Calculated properties

r2SCAN+D3(BJ) predicts that In3Ga5P8 (P3m1) has a ΔH_f of -0.42 eV/atom.
r²SCAN predicts that GaPdRhMg (F-43m) has a ΔH_f of -0.72 eV/atom.
r²SCAN predicts that RhAl2 (Cmcm) has a ΔH_f of -0.81 eV/atom.
MS1 predicts that Ta2HfN (P4/nmm) has a ΔH_f of -0.82 eV/atom.
GGA-PBEsol predicts that Ge2Si3C2 (R3m) has a ΔH_f of 0.39 eV/atom.
HSE predicts that WMn2Si (Ama2) (remark: doubtful: a missing or small moment may come from starting with too little spin, or none) has a ΔH_f of 0.81 eV/atom.
DFT-LDA gives Fe3Ge (Pm-3n) (remark: doubtful: it includes the strain energy of another functional's geometry) a ΔH_f of -0.06 eV/atom.
HSE predicts that Nb3Pd2 (I4/mmm) has a ΔH_f of -0.32 eV/atom.
GGA-PBEsol predicts that In3GaP3Sb (R3m) has a ΔH_f of -0.19 eV/atom.
HSE predicts that TiSiC2 (P3m1) has a ΔH_f of -0.20 eV/atom.
r²SCAN predicts that Sc2InAlGa2N6 (Pm) has a ΔH_f of -0.93 eV/atom.
GGA-PBEsol predicts that CdK2Rb2Sb2 (R-3m) has a ΔH_f of -0.39 eV/atom.
HSE gives Sn7S3Se4 (R3m) a ΔH_f of -0.37 eV/atom.
optB88-vdW gives Cr4TaTi (F-43m) a ΔH_f of -0.12 eV/atom.
GGA-PBEsol predicts that ordered Zr0.5Ti0.5NbSi (P4mm) has a ΔH_f of -0.68 eV/atom.
r2SCAN+D3(BJ) gives Sn2Pt3S2 (R-3m) a ΔH_f of -0.42 eV/atom.
GGA-PBEsol gives ordered Ga1.5Al0.5NP (Cm) a ΔH_f of -0.41 eV/atom.
HSE gives SnMg4Se5 (Immm) a ΔH_f of -1.15 eV/atom.
GGA-PBEsol gives Sn6SiO8 (F-43m) a ΔH_f of -1.61 eV/atom.
GGA-PBEsol gives Bi3Rh4Nb4Sb (P-43m) a ΔH_f of -0.12 eV/atom.
optB88-vdW gives Zn2Pb3SeTe4 (R3m) a ΔH_f of -0.27 eV/atom.
HSE predicts that ordered SrZn2Al0.5Ga0.5Ge (Amm2) has a ΔH_f of -0.38 eV/atom.
SevenNet-0+D3(BJ) (machine-learned potential) gives AuKO2 (C2/m) a ΔH_f of -0.84 eV/atom.
PET-OMAD-S (machine-learned potential) gives GaAuMg2Sr (I4mm) a ΔH_f of -0.47 eV/atom.
PET-OMat-S (machine-learned potential) predicts that ordered Sn0.4Si0.1Ge0.5 (R3m) has a ΔH_f of 0.07 eV/atom.
r²SCAN predicts that Sn2CoY (Cmcm) has a ΔH_f of -0.41 eV/atom.
r²SCAN predicts that Ti3VCN (Imm2) has a ΔH_f of -1.01 eV/atom.
PET-OMat-S (machine-learned potential) gives ordered Ni2Ge0.5Si0.5 (P4mm) a ΔH_f of -0.38 eV/atom.
r2SCAN+rVV10 gives NiAuHf2 (Amm2) a ΔH_f of -0.46 eV/atom.
r²SCAN gives ordered Sn0.5Ge0.25Si0.25 (Pmm2) a ΔH_f of 0.12 eV/atom.
PET-OMat-S (machine-learned potential) gives HfMoC (P31m) a ΔH_f of -0.46 eV/atom.
GGA-PBEsol gives MgZn2Se3 (Cmc21) a ΔH_f of -0.84 eV/atom.